{"formula": "CH3O adsorbed on Mo(110) precovered with 12.5 CO per nm²", "case": "1.12 nm² cell", "xc": "rev-vdW-DF2", "minimum adsorbate–surface O–Mo distance [Å]": 2.12, "d(C–H) in the adsorbate [Å]": 1.09, "d(C–O) in the adsorbate [Å]": 1.48}
{"formula": "(010) β-Ga₂O₃ hydroxylated to 5.8 bridging and 5.8 terminal OH/nm²", "case": "surface O atom (bonded to 2 Ga, and to Ga of the adsorbate; 1.8 Å below the adsorbate-free surface's top heavy atom) beside the adsorbed product of the step O-GaMe2* + O3 → O-GaMe(OOOMe)* (earlier: GaMe3 binds at O-H and loses Me as CH4), coverage = 0.73/nm2", "xc": "r²SCAN+rVV10", "remark": "the product may have lower forms", "shortest O–Ga bond length [Å]": 1.86, "length of the longest oxygen–gallium bond [Å]": 1.91, "length of the O-Ga bond to the adsorbed species [Å]": 1.85}
{"formula": "diamond-cubic Ge", "sg": "Fd-3m", "case": "Bi on Ge's site next to S on Ge's site, at the measured lattice, charge -1, atom: S with 3 Ge at 2.27 to 2.84 Å, part of the defect", "xc": "r²SCAN ΔSCF", "remark": "such values missed their lab check, which had only other elements; one k-point can split like atoms by about 0.3 eV", "ΔEB(S 2p) relative to S_Ge (q = 0) [eV]": -1.02, "S 2p BE shift due to initial-state effects, relative to the S-on-Ge defect at q = 0 [eV]": -1.11, "final-state screening term in ΔEB(S 2p) relative to S_Ge(q = 0) [eV]": 0.09}
{"formula": "O vacancy near the interface of HfO2/SiO2 on Si(001) (model 2)", "case": "0.6 Å on the a-SiO₂ side of interface 3, the second one between SiO₂ and HfO₂, at a site bonded to 1 Hf + 1 Si", "xc": "HSE", "remark": "one site in one model; one charge is only metastable; a nearby site is lower; a lower state of another sort isn't counted; this method missed its lab check", "ε(+2/0) − E_VBM, Si [eV]": -0.03, "CTL (+2/0) depth below the Si CBM [eV]": 1.15, "+2/0 CTL referenced to the VBM of amorphous HfO₂ [eV]": 2.72, "(+2/0) charge transition level below the CBM of amorphous HfO₂ [eV]": 2.83, "+2/0 CTL referenced to the VBM of amorphous SiO₂ [eV]": 3.57, "(+2/0) charge transition level below the CBM of amorphous SiO₂ [eV]": 3.90}
{"formula": "β-Si₃N₄", "case": "Vac_N-Hᵢ, 3-fold Si-coordinated N site, mean distance 1.74 Å, total magnetic moment 0 μB for q = 0 and 1 μB for q = -1, metastable configuration for q = 0", "xc": "HSE", "remark": "one charge is never the lowest (negative U); such energies were too low in their lab check", "vertical emission energy for radiative electron capture at charge state 0 [eV]": 0.47, "vertical electron photoionization energy of the defect in charge state -1 [eV]": 3.35, "vertical emission energy for radiative capture of a hole by the defect in charge state -1 [eV]": 2.42, "optical ionization energy (vertical) for hole detrapping from charge 0 [eV]": 5.30}
{"formula": "RhH(PF₃)₄* → Rh(PF₃)₄* + H* on Rh(111) precovered with 7.6 H/nm²", "case": "1.57 nm² surface supercell", "xc": "rev-vdW-DF2", "d(Rh–H) at the transition state for the bond being cleaved [Å]": 2.40, "ν_imag of the transition state (magnitude, slab frozen) [1/cm]": 445, "net atomic Bader charges summed over the adsorbate in the transition state [e]": -0.40, "ZPE correction to the forward barrier [eV]": -0.05}
{"formula": "wurtzite InN", "sg": "P63mc", "case": "interstitial Au, with chemical potentials relative to the elements of -0.94 eV for Au", "xc": "r²SCAN with HSE06 band edges + a hydrogenic model with r²SCAN's band mass", "remark": "an unsure finite-size correction; a lower state may be missing; not checked against measurements", "defect formation energy at the valence band maximum (q = 0) [eV]": 4.17}
{"formula": "a 3-atom Ta cluster on bare C54-TiSi2(001)", "case": "lowest form found, including any reaction with the surface", "xc": "RPBE", "remark": "the same calculation in r2SCAN+rVV10 missed its lab check; may include a change of the surface itself; it reacts with the surface, and a lower structure may well be missing; the thin slab distorts; the surface is metastable, as it has a lower form", "energy per atom to break the cluster up completely into isolated adatoms on the surface [eV]": -0.64, "formation energy per atom relative to the bulk metal [eV]": 0.05, "Eb = (E_slab + n E_atom − E_cluster/slab)/n [eV]": 7.42}
{"formula": "bulk InP (F-43m) in which Ca substitutes for 6.25% of the In (N_Ca = 1.2×10²¹ cm⁻³)", "case": "non-SOC calculation, ordered array of charge-neutral dopants, undoped r2SCAN+rVV10 cell parameters", "xc": "TASK on r²SCAN geometries", "remark": "not checked against measurements", "EF depth below EV (undoped host in the RBA, same hole density p) [eV]": 0.286, "rigid-band DOS at EF of the host at the same p-type carrier concentration [per eV per cm³]": 6.8e+21}
{"formula": "single quintuple layer of In₂SSe₂ in the α-In₂Se₃ type with Se-In-S-In-Se atomic sheets from the bottom", "case": "initialized polar with the tetrahedrally coordinated metal underneath the octahedrally coordinated one, then relaxed", "xc": "GGA-PBEsol", "remark": "not checked against measurements", "VB edge position relative to E_vac on the upper side [eV]": -6.398, "conduction band minimum relative to the top vacuum level [eV]": -5.520}
{"formula": "Ga-Zn-O in the amorphous phase (Ga:Zn at. ratio 1:1)", "case": "O atom (bonded to 1 Ga and 3 Zn; 3.87 Å from the defect) at an O vacancy holding one H (charge -1; as H on metal; the missing O was bonded to 2 Ga and 2 Zn; nearest metals Ga at 1.1 Å, Ga at 1.7 Å, Zn at 2.3 Å, Zn at 2.4 Å and Zn at 3.5 Å)", "xc": "HSE06 on r²SCAN geometries", "remark": "such values missed their lab check; a learned potential made the glass; metals trap two of the electrons", "¹⁷O C_Q [MHz]": -3.29}
{"formula": "the aqueous cleavage of the Al-P bond of Al(OH)2(H2O)-PH2 (a cluster model of AlP) by HBr", "case": "3 further explicit waters, etchant at 1 mol/L, its parts already together, a path on which the metal first binds the new group", "xc": "LC-ωPBE-D3(BJ)/SMD//B3LYP-D4", "remark": "this method missed its lab check; the change with temperature is unreliable; the metal has fewer neighbors than in many solids, so may react far more easily than its film; the metal may hold too few waters; ωB97M-V's barriers on metals are below measured ones", "base-10 logarithm of the per-bond Eyring rate in s⁻¹ at 80 °C and a pre-associated etchant concentration of 1 mol L⁻¹": 7.1}
{"formula": "reaction Al(C2H5)2(acac)* → Al(C2H5)(acac)* + C2H5* on Al-terminated NiAl(100)", "case": "acac: acetylacetonate", "xc": "harmonic transition-state theory on optB88-vdW//rev-vdW-DF2", "remark": "the same calculation in rev-vdW-DF2 missed its lab check on barriers", "log10(kf/s⁻¹) at 200 °C": 8.0, "log10(kf/s⁻¹) at 300 °C": 8.7, "log10(kf/s⁻¹) at 400 °C": 9.1, "base-10 logarithm of the per-site reverse rate constant in s⁻¹ at 300 °C and unit coverages": 1.1, "common logarithm of the reaction probability per molecule striking the surface from the gas at 300 °C": 0.0}
{"formula": "Ir in place of one Si atom 4.5 Å below the Si-terminated hexagonal MoSi2(10-11) surface", "xc": "r²SCAN+rVV10 on rescaled rev-vdW-DF2 geometries", "remark": "the same calculation in rev-vdW-DF2 missed its lab check on pure metals", "Ir_Si defect formation energy with chemical potentials from solid Ir and solid Si [eV]": 1.93}
{"formula": "HfO₂(001) (monoclinic, hydroxylated, 7.6 bridging OH/nm²)", "case": "band of the Mo-Cl stretch of Cl bonded to Mo (one mode per cell) at the reacting site before the step O-H* + O-MoO2Cl* → (O)2MoO2* + HCl (earlier: MoO2Cl2 binds at O-H and loses Cl as HCl), 1.1 nm² supercell", "xc": "rev-vdW-DF2", "remark": "not checked against measurements; less sure, as it couples to atoms that were held", "IR band intensity per simulation cell (electric field along the surface normal) [km/mol]": 0.6}
{"formula": "amorphous In-Ga oxide (In:Ga = 3:1)", "case": "O atom (bonded to 3 In and 1 Ga; 4.00 Å from the defect) at interstitial H (charge -1; as H on metal; nearest metals Ga at 1.7 Å, In at 2.3 Å, Ga at 2.9 Å, Ga at 3.2 Å and In at 3.3 Å)", "xc": "HSE06 on r²SCAN geometries", "remark": "such values missed their lab check; a learned potential made the glass; usually not the lowest form at this charge", "¹⁷O C_Q [MHz]": -2.65}